Computed values

the aqueous reaction H2O + Zr(OH)(OSiH3)3 → SiH3(OH) + Zr(OH)2(OSiH3)2, undissociated molecules at 1 mol/L in pure water, no explicit solvent by PBE0-D3(BJ)/SMD//B3LYP-D4 (remark: checked against only a few measurements) → Gibbs energy of reaction at 25 °C 19.9 kJ/mol
GaAlAs2:Cd (P-4m2, [Cd] = 3.4×10²⁰ cm⁻³, 3.12% of Ga sites), ordered alloy supercell, periodic charge-neutral doping, pristine r2SCAN lattice constants, SOC not included by LAK on r2SCAN geometries (remark: the same calculation in HSE06 missed its lab check) → optical effective mass along c (undoped host with as many holes in rigid bands) 0.482 m_e, optical effective mass perpendicular to c (undoped host with as many holes in rigid bands) 0.484 m_e
H-terminated Ge(111) (one H per surface Ge atom), etch step (*Ge)GeHCl2 → *GeCl + GeHCl(g) (GeHCl leaving), computational cell spanning 1.25 nm² in the surface plane by RPBE//r2SCAN+rVV10 (remark: r2SCAN+rVV10 missed its lab check on barriers; a lower path may exist; the saddle may be that of another motion) → activation barrier 1.26 eV, reverse barrier (from an intermediate) 0.39 eV, overall barrier (largest rise from any state to a later one, desorption included) 1.26 eV
cleavage of the Si-N bond of Si(OH)3-N(SiH3)2, a silicon nitride model cluster, by H₂O with acetic acid assistance in water, 3 additional explicit H₂O, etchant at 1 mol L⁻¹, associative reaction path by ωB97M-V/C-PCM//B3LYP-D4 (remark: this method missed its lab check; in ωB97M-V/SMD it lies below a neighboring minimum, so is no barrier from that side) → Gibbs energy of the second transition state relative to the separated reactants (Si-N breaks and H transfer, 25 °C) 47.4 kJ/mol
thermal ALD recipe for Ir on Ir(211) (Ir(acac)3 dose, purge, H2 dose, purge), doses: 10 Pa for 2 s then 100 Pa for 10 s, with 5 s purges, acac: acetylacetonate by a mean-field microkinetic model on rev-vdW-DF2 (worse than guessing on published processes) (remark: this model missed its lab check; every site acts as a step edge in the model; the model has no sink for the precursor's carbon, so any that stays limits growth; the precursor may go on decomposing, so the real window may end far lower; the film may be impure) → lowest temperature of the ALD window (scanned from 50 to 400 °C) 225 °C
hydroxylated rutile SnO2(110) with terminal OH at 4.7 nm⁻² and bridging OH at 4.7 nm⁻², reaction O-H* + Hf(NMe2)4 → O-Hf(NMe2)3* + HNMe2 (first ligand exchange), cell cross-section 1.29 nm² parallel to the surface by RPBE//r2SCAN+rVV10 (remark: not checked against measurements; sensitive to the slab's thickness) → reaction energy (from the separated reactants to the adsorbed products, before desorption) 0.04 eV
monoclinic zirconium oxide (P2_1/c), Mo substitutional on Zr (MoZr), charge 0, spin 1, about C1 symmetry, nucleus: Zr with 7 O at 2.06 to 2.26 Å, 3.45 Å from the atom with the most spin by r2SCAN on HSE06 geometries → net spin on the atom (in its Voronoi cell) 0.005 electrons
4H-carborundum, Si-O pair (SiC–OC), 4H polytype, charge +2, on the C site with 4 Si at 1.88 to 1.90 Å and the C site with 4 Si at 1.89 Å, atom: C with 4 Si at 1.83 to 1.94 Å, 3.2 Å from the defect by r2SCAN ΔSCF (remark: such values missed their lab check) → core-level C 1s binding-energy shift (relative to the same site in the perfect crystal) 1.10 eV, core-level C 1s binding-energy shift (relative to the mean over C's sites in the perfect crystal) 1.13 eV, initial-state part of the C 1s shift (relative to the same site in the perfect crystal) 1.15 eV, final-state (screening) part of the C 1s shift (relative to the same site in the perfect crystal) -0.05 eV
cubic dysprosium(III) oxide, Re substitutional on Dy (ReDy), at the 8a Wyckoff position with 6 O nearest neighbours, average distance 2.28 Å by G0W0 from r2SCAN + r2SCAN relaxation energies (remark: spin-orbit coupling matters here, and is left out; less sure for a partly filled d or f shell; an unsure finite-size correction; the host's gap may be too narrow; not converged with the cell's size; not checked against measurements) → transition level above valence band (+4/+3) 1.21 eV
HCl-loaded (8.1 per nm²) GaN(10-10) with one OH bound to each top Ga and one H bound to each top N, removal of one surface atom as NH3(g), simulation cell with a 0.99 nm² cross-section parallel to the surface by rev-vdW-DF2//r2SCAN+rVV10 (remark: not checked against measurements; a rebuilt layer, which a real surface needn't reach; an upper bound) → removal energy (at the easiest site found, with any ligands taken from the surface) 2.70 eV
Si–N bond cleavage in SiF3-NHBH2 (a cluster model of SiBN) by OH⁻ in aqueous solution, plus 3 explicit H2O, etchant conc. 1 M, proceeding associatively on a path other than the lowest found by DLPNO-CCSD(T)/CBS//B3LYP-D4 plus ωB97M-V/SMD solvation (remark: this method missed its lab check; ωB97M-V's Si-N barriers are far below those from measured etch rates) → Gibbs energy barrier at 25 °C (largest rise from the reactants or any minimum reached first) 100.4 kJ/mol
dimolybdenum nitride (I4_1/amd), Zr substitutional on Mo (ZrMo) by RPBE on r2SCAN geometries (remark: not checked against measurements; the host's order may not be its lowest; the perfect host can distort, which makes this less sure; may not be converged with the cell's size) → solution energy (against bulk Zr and bulk Mo) -1.92 eV
amorphous In-Ga-Zn oxide (In:Ga:Zn = 1:2:1), Zn atom (bonded to 4 O at 1.94 to 2.02 Å), defect-free, quenched sample 8 by r²SCAN (remark: such values missed their lab check; a learned potential made the glass) → quadrupole coupling C_Q of ⁶⁷Zn 15.4 MHz, field-gradient asymmetry η 0.73
β-Ga2O3 (C2/m), Al on Ga's site next to Zn on Ga's site, charge 0, spin 1/2, on the Ga site with 4 O at a mean 1.84 Å and the Ga site with 6 O at a mean 2.00 Å, about C1 symmetry, nucleus: Zn with 4 O at 1.89 to 2.03 Å, part of the defect, 2.03 Å from the atom with the most spin by DD-PBE0 on HSE06 geometries (remark: the isotropic part lacks core polarization) → isotropic ⁶⁷Zn hyperfine coupling a -10.2 MHz, axial ⁶⁷Zn hyperfine coupling b (A∥ = a + 2b) -1.18 MHz
amorphous Ga-Zn oxide (Ga:Zn = 1:2), Zn atom (with a share of the trapped electrons; neighbours O at 1.93, 2.03 and 2.07 Å; nearest metal Zn at 2.40 Å; 1.83 Å from the defect) at an O vacancy (charge 0; the missing O was bonded to 1 Ga and 3 Zn; nearest metals Zn at 1.7 Å, Zn at 1.8 Å, Zn at 1.9 Å, Ga at 3.0 Å and Zn at 3.2 Å) by r2SCAN ΔSCF (remark: not checked against measurements; a learned potential made the glass; includes a lasting rearrangement of the glass) → core-level Zn 2p binding-energy shift (relative to its element's mean in the defect-free film) -0.15 eV
cubic yttrium(III) oxide, Zn substitutional on Y (ZnY), charge +1, spin 1, on the Y site with 6 O at a mean 2.28 Å, about C2 symmetry, nucleus: O with 4 Y at 2.24 to 2.38 Å, 2.8 Å from the atom with the most spin, mean of 2 alike by r2SCAN on HSE06 geometries (remark: a lower, rearranged state exists) → net spin on the atom (in its Voronoi cell) 0.101 electrons
bare tetragonal SrTiO3(001), SrO-ended, ordered monolayer of the thiol C4H10S (R-SH → RS* + H*, R = butyl, H* on a surface anion), molecules packed at 4.95 per nm², 3 to a cell by rev-vdW-DF2 (remark: not checked against measurements; protons moved, so the layer isn't quite the equation's product) → reaction energy per molecule (from the uncoated surface and the gas, negative if favourable) -1.41 eV, reaction energy per area (from the uncoated surface and the gas, negative if favourable) -7.0 eV/nm²
carbon (Fd-3m), N-Ge pair (NC–GeC), charge 0, spin 1/2, about Cs symmetry, nucleus: C with 4 C at 1.54 to 1.55 Å, 2.52 Å from the atom with the most spin, mean of 2 alike by HSE → principal ¹³C hyperfine value (smallest in size) 10.6 MHz, principal ¹³C hyperfine value (middle in size) 11.1 MHz, principal ¹³C hyperfine value (largest in size) 14.5 MHz, core-polarization part of the isotropic ¹³C hyperfine coupling -0.75 MHz
reaction CH3OH* → CH3* + OH* on Ru(0001) precovered with 1.3 dmbd per nm², 1.59 nm² cell, dmbd: 2,3-dimethylbutadiene by r2SCAN+rVV10//rev-vdW-DF2 (remark: the same calculation in rev-vdW-DF2 missed its lab check on clean surfaces' barriers; only an estimate, as no saddle converged; the clean surface's cell may differ in width) → energy of the transition state less that on the clean surface, both relative to the gas -0.46 eV
amorphous indium gallium zinc oxide with an atomic ratio of In:Ga:Zn = 1:4:1, O atom (neighbours Ga at 1.89 Å (which has 5 O), Ga at 1.97 Å (5 O), Zn at 2.03 Å (4 O), In at 2.29 Å (5 O); 3.65 Å from the defect) at interstitial H (charge -1; as H on metal; nearest metals Ga at 1.8 Å, In at 1.9 Å, Ga at 2.2 Å, Ga at 3.2 Å and Ga at 3.3 Å) by HSE06 on r2SCAN geometries (remark: such values missed their lab check; a learned potential made the glass; usually not the lowest form at this charge; includes a lasting rearrangement of the glass) → quadrupole coupling C_Q of ¹⁷O 2.91 MHz, field-gradient asymmetry η 0.47
Sn at the Σ3 (111)[1-10] symmetric tilt grain boundary in fcc Rh, one solute atom per 0.75 nm² by r²SCAN (remark: this method missed its lab check) → segregation energy from a substitutional site in bulk Rh (negative if bound) (most stable site) -0.04 eV
gaseous Co(tBu-dad)2⁺, triplet, cation of: bis(1,4-di-tert-butyl-1,4-diazabutadiene)cobalt by ωB97X-D3(BJ) → shortest Co-N distance (center to ligand) 1.960 Å, longest Co-N distance (center to ligand) 2.093 Å, smallest N-Co-N angle 81 degrees, largest N-Co-N angle 125 degrees
intermediate of the gas-phase ligand exchange W((CH3)3CN)2(N(CH3)2)2 + AlH3 → WH((CH3)3CN)2(N(CH3)2) + AlH2(N(CH3)2), singlet spin state, old bonds retained alongside the new by ωB97X-D3(BJ) → entropy at 298 K and 1 bar relative to the separated reactants -181.5 J/(mol K), W-Al distance (additional bond between the two reactants) 2.94 Å, W-Al Mayer bond order (additional bond between the two reactants) 0.18, total Hirshfeld charge on the first reactant's atoms 0.17 e
β-Si3N4(0001) with NH2 and NH coverages of 6.0 and 6.0 nm⁻², band of the antisymmetric C-H stretch of CH2 bonded to C and Ru (2 modes per cell) at the reacting site after the step Ru(dmbd)(CO)3 → Ru(dmbd)(CO)2* + CO (dmbd = 2,3-dimethylbutadiene), cell covering 1.5 square nanometres by r2SCAN+rVV10 (remark: such values missed their lab check in r2SCAN+rVV10; the product may have lower forms) → harmonic wavenumber (intensity-weighted mean) 3181 cm-1, anharmonic wavenumber (Morse estimate) 3054 cm-1, harmonic wavenumber with D in place of H 2366 cm-1